[DFT-PBEsol] Hg4SSeTe2 (C2/m): density of states N(E) averaged over approximately E_F ± 0.2 eV = 0.525 states/eV per atom
[rMS-RPBEl] yttrium monobismuthide (Pm-3m): density of states N(E) averaged over approximately E_F ± 0.2 eV = 1.036 states/eV per atom
[DFT-r2SCAN] Zr2SiC (P63/mmc), on the lattice of Nb2SiC: density of states N(E) averaged over approximately E_F ± 0.2 eV = 0.372 states/eV per atom
[DFT-r2SCAN] La3Li2Sn2 intermetallic (Immm), (001) in-plane biaxial strain of +2.4%: density of states N(E) averaged over approximately E_F ± 0.2 eV = 0.870 states/eV per atom, strain energy = 7.712 meV atom⁻¹, avg. in-plane stress (+ = tension) = 1.868 GPa
[DFT (LDA)] UFe4Si4 (uranium iron silicide) (I4/m) (remark: not the ground state): density of states N(E) averaged over approximately E_F ± 0.2 eV = 1.275 states/eV per atom, spin polarisation in the vicinity of the Fermi level = 42.71 %, maximum site-projected spin moment = 1.412 μB
[TM] FePt5 intermetallic (P4/mmm): density of states N(E) averaged over approximately E_F ± 0.2 eV = 1.227 states/eV per atom, spin polarisation in the vicinity of the Fermi level = 2.22 %, maximum site-projected spin moment = 3.027 μB
[DFT-r2SCAN] Ti6Zn2C (titanium zinc carbide) (Fm-3m): density of states N(E) averaged over approximately E_F ± 0.2 eV = 1.464 states/eV per atom
[DFT-r2SCAN] FePt2Pd6 (C2/m), +1.5% shear strain between [001] and [010]: density of states N(E) averaged over approximately E_F ± 0.2 eV = 0.894 states/eV per atom, spin polarisation in the vicinity of the Fermi level = -23.95 %, maximum site-projected spin moment = 3.610 μB, strain energy = 0.981 meV atom⁻¹, shear stress component = 1.414 GPa
[DFT-PBEsol] full-Heusler HfNi2Sn (Fm-3m): density of states N(E) averaged over approximately E_F ± 0.2 eV = 0.527 states/eV per atom, mean Fermi speed = 3.990 10⁵ m/s, shear modulus (VRH average) = 54.21 GPa, VRH Young's modulus = 147.1 GPa, C11 = 209.9 GPa, C12 = 152.0 GPa
[DFT-r2SCAN] CrAg5 intermetallic (Cmmm): density of states N(E) averaged over approximately E_F ± 0.2 eV = 0.287 states/eV per atom, spin polarisation in the vicinity of the Fermi level = -11.87 %, maximum site-projected spin moment = 4.038 μB
[DFT-PBEsol] Au5In2Sn2 intermetallic (P-3m1), 0.5 GPa (remark: doubtful): density of states N(E) averaged over approximately E_F ± 0.2 eV = 0.333 states/eV per atom
[DFT (LDA)] ZrRhAl5 intermetallic (P4/mmm): density of states N(E) averaged over approximately E_F ± 0.2 eV = 0.323 states/eV per atom
[optB88-vdW] NbZrW2C4 (P2/m): density of states N(E) averaged over approximately E_F ± 0.2 eV = 0.360 states/eV per atom
[OFR2] La2Ni3ZnSb4 (lanthanum nickel zinc antimonide) (P-4m2), +1% strain along [110], no Poisson relaxation (remark: doubtful: the average over energy may be far from the value at the Fermi level itself, and can even change the other way): density of states N(E) averaged over approximately E_F ± 0.2 eV = 0.401 states/eV per atom
[DFT-r2SCAN] LaLuSbBi (R3m): density of states N(E) averaged over approximately E_F ± 0.2 eV = 0.112 states/eV per atom
[LAK] MgAu5Ag2 intermetallic (I4/mmm), (100) in-plane biaxial strain of +1.5%: density of states N(E) averaged over approximately E_F ± 0.2 eV = 0.263 states/eV per atom
[TPSS] ordered Zr0.5Ti0.5PdCuAl (P-4m2), +0.75% strain applied along the [001] axis: density of states N(E) averaged over approximately E_F ± 0.2 eV = 0.462 states/eV per atom
[DFT (LDA)] Co4Fe3Ni intermetallic (P-4m2), 12 GPa (remark: doubtful): density of states N(E) averaged over approximately E_F ± 0.2 eV = 1.670 states/eV per atom, spin polarisation in the vicinity of the Fermi level = -0.35 %, maximum site-projected spin moment = 1.165 μB, E_MAE (easy axis > 0) = -0.008 meV atom⁻¹, K_u = -0.131 MJ/m³, atomic orbital magnetic moment (most magnetic element) = 0.036 μB
[optB88-vdW] Ti2MnIr2PdAl2 (P-4m2), under biaxial strain of +2.4% in the (001) plane, other dimensions fixed: density of states N(E) averaged over approximately E_F ± 0.2 eV = 0.368 states/eV per atom
[DFT-PBEsol] VNi7 (Fm-3m), +1% biaxial strain in the (001) plane: density of states N(E) averaged over approximately E_F ± 0.2 eV = 1.269 states/eV per atom, spin polarisation in the vicinity of the Fermi level = -40.34 %, maximum site-projected spin moment = 0.610 μB, strain energy = 1.454 meV atom⁻¹, avg. in-plane stress (+ = tension) = 2.417 GPa
[DFT-HSE06] RuW3C2N2 (P3m1): density of states N(E) averaged over approximately E_F ± 0.2 eV = 0.342 states/eV per atom
[SG4] Ta4IrCu3 intermetallic (Pmmm), +2.25% strain along [010], no Poisson relaxation: density of states N(E) averaged over approximately E_F ± 0.2 eV = 0.759 states/eV per atom, strain energy = 5.741 meV atom⁻¹, uniaxial normal stress (compression negative) = 5.704 GPa
[DFT-HSE06] Ni5GaSe2 (nickel gallium selenide) (I4/mmm), (001) in-plane biaxial strain of -3%: density of states N(E) averaged over approximately E_F ± 0.2 eV = 0.253 states/eV per atom
[DFT-r2SCAN] MoPt5Cu4 intermetallic (P4/mmm): density of states N(E) averaged over approximately E_F ± 0.2 eV = 0.697 states/eV per atom, shear modulus (VRH average) = 84.92 GPa, VRH Young's modulus = 226.2 GPa, C11 = 371.6 GPa, C12 = 136.1 GPa, C13 = 189.4 GPa
[rVV10] Ta3PdAu2 (P4/mmm): density of states N(E) averaged over approximately E_F ± 0.2 eV = 0.689 states/eV per atom
[DFT-HSE06] RhGa2 intermetallic (P4/mmm), constrained to the CoGa2 lattice: density of states N(E) averaged over approximately E_F ± 0.2 eV = 0.289 states/eV per atom, mean Fermi speed = 10.78 10⁵ m/s
[MVS] Mg6SnAl intermetallic (P4/mmm), (100) in-plane biaxial strain of +0.5%: density of states N(E) averaged over approximately E_F ± 0.2 eV = 0.343 states/eV per atom
[DFT-PBEsol] RhPtCuAl6 (P4mm): density of states N(E) averaged over approximately E_F ± 0.2 eV = 0.434 states/eV per atom
[DFT-r2SCAN] MnIn2AlO6 (manganese indium aluminum oxide) (R3): density of states N(E) averaged over approximately E_F ± 0.2 eV = 0.387 states/eV per atom, spin polarisation in the vicinity of the Fermi level = 100 %, maximum site-projected spin moment = 3.782 μB
[DFT-r2SCAN] Hf3Sn (P63/mmc): density of states N(E) averaged over approximately E_F ± 0.2 eV = 0.686 states/eV per atom
[v2-sregTM] Mg2AlSi2 (magnesium aluminum silicide) (Immm), +0.8% strain applied along the [010] axis: density of states N(E) averaged over approximately E_F ± 0.2 eV = 0.342 states/eV per atom
[BEEF-vdW] Ti2RuCoSb2 (titanium ruthenium cobalt antimonide) (R3m), constrained to the Ti2FeCoSb2 lattice: density of states N(E) averaged over approximately E_F ± 0.2 eV = 0.965 states/eV per atom